Computed values

Ta2N [P-3m1], randomly placed Al atoms on Ta sites, 12.1 per 100 lattice sites, or 18% of the Ta sites, atoms at rest, averaged over directions
functional: LDA + Kubo-Greenwood on PBEsol geometries
remark: not checked against measurements
residual resistivity: 100 μΩ cm
residual resistivity per defect concentration: 8.2 μΩ cm per % of sites

amorphous multicomponent oxide with In, Ga and Zn cations in a mole ratio of 1:1:4, O atom (of a hydroxyl; neighbours Zn at 2.16 Å (which has 5 O), In at 2.20 Å (6 O), In at 2.26 Å (6 O); H at 0.977 Å; 0.98 Å from the defect) at interstitial H (charge +1; as a hydroxyl; nearest metals Zn at 2.5 Å, Zn at 2.5 Å, In at 2.6 Å, Zn at 2.7 Å and In at 2.7 Å), 1 eV broadening, energy scale calibrated to ZnO's measured peak
functional: r2SCAN with a full core hole
remark: such values missed their lab check; a learned potential made the glass; includes a lasting rearrangement of the glass
onset of the O K-edge absorption (where the cross-section reaches 0.25 Mb): 533.26 eV
centroid of the O K-edge absorption (over 528 to 548 eV): 539.27 eV
peak energy of the O K-edge absorption (1st of 3 peaks): 535.5 eV
peak energy of the O K-edge absorption (2nd of 3 peaks): 539.4 eV
peak energy of the O K-edge absorption (3rd of 3 peaks): 545.8 eV

adsorbate-free Ru (0001) facet, Cl atom (bonded to 3 Ru of the surface; one of 3 alike) of reacted Si2Cl6 (split into ClSi (on Ru), 3 × Cl (on Ru) and Cl2Si (on Ru)), coverage 0.99 per nm²
functional: PBEsol ΔSCF on r2SCAN+rVV10 geometries
remark: its lab check passed, but had no case like this; other products may be lower
core-level Cl 2p3/2 binding energy (from the Fermi level, calibrated to one measured line): 199.02 eV

gas-phase dissociation GeCl3(acac)⁻ → GeCl2(acac)⁻ (rearranged) + Cl, acac: acetylacetonato
functional: ωB97M-V//ωB97X-D3(BJ)
remark: not checked against measurements
dissociation energy at 0 K: 1.50 eV

4H-SiC [P63mc], Cl on the C site, 4H polytype, hexagonal (h) C site, charge +3, no free-carrier scattering, 1e20 defects/cm³, averaged over directions
functional: r2SCAN + T-matrix and Boltzmann transport
remark: this method missed its lab check on dopants that give free carriers; the defect's scattering is probably a little low
lattice thermal conductivity at 300 K (with only the defect's force-constant change): 263 W/(m K)

gaseous Mo(CO), name: carbonylmolybdenum
functional: PBE0-D3(BJ)//ωB97X-D3(BJ)
remark: not checked against measurements; not a one-electron transition, so may not be a spectrum's first strong band
vertical electron affinity: 0.74 eV

indium zinc oxide (amorphous, 1 In per 3 Zn), In atom (bonded to 5 O; 3.98 Å from the defect) at interstitial H (charge -1; as H on metal; nearest metals In at 2.0 Å, In at 2.1 Å, Zn at 2.4 Å, Zn at 2.6 Å and Zn at 2.7 Å)
functional: LAK on r2SCAN geometries
remark: such values missed their lab check, which had only other elements; a learned potential made the glass; usually not the lowest form at this charge
quadrupole coupling C_Q of ¹¹⁵In: -284 MHz

gas-phase reaction SiMe3(OEt) → SiHMe3 + MeCHO
functional: CCSD(T)//PBE0-D3(BJ)
remark: not checked against measurements
activation enthalpy at 298 K (one step): 304.9 kJ/mol

Ir(C2H4) adsorbed on the Al/Ir termination of IrAl(110)
functional: rev-vdW-DF2
remark: this method missed its lab check
formation energy (against Ir(s), CH4(g) and H2(g)): 2.29 eV

gas-phase reaction LaH3 + NH3 → LaH2(NH2) + H2
functional: CCSD(T)//PBE0-D3(BJ)
remark: not checked against measurements
reaction enthalpy at 298 K: -107.0 kJ/mol

substitutional nitrogen impurity (N_O) in amorphous In-Ga-Zn-O of composition In:Ga:Zn = 5:1:6, Fermi level at the conduction band minimum, against ½N2 and ½O2
functional: HISS
remark: a learned potential made the glass; not checked against measurements, and a related check on crystals missed
standard deviation over sites of the formation energy (charge +1): 0.56 eV
standard deviation over sites of the formation energy (charge -1): 0.32 eV

alpha-Al2O3 [R-3c], H interstitial adjacent to Si on the Al site, charge -1, C3 symmetry, atom: the defect's H, with 1 Si and 1 Al as neighbours
functional: r2SCAN meta-GGA
bond angle Si-H-Al: 180 degrees